Crystal  Space group  Case  Theory  Remark  Bond length C-C (at the defect) [Å]
4H-silicon carbide  -  C self-interstitial complexed with Si-site vanadium, 4H host, defect with charge +1 and trigonal C3v symmetry  HSE06 at r²SCAN's lattice  the ground state's spin is unsure  1.317
2H-MoS2  P63/mmc  C on S's site next to C on S's site, 2H polytype, at the measured lattice, charge -2, D3h symmetry  DFT (PBEsol)  -  1.635